Computed values

Formula & Symmetry & Theory & Energy of mixing ΔE$_{mix}$ (reference states: TiS$_2$ and ZrS$_2$, both in space group Fd-3m) [meV/atom] \\
\hline
ZrTiS$_4$ & Imma, No. 74 & vdW-DF2 & 11.98 \\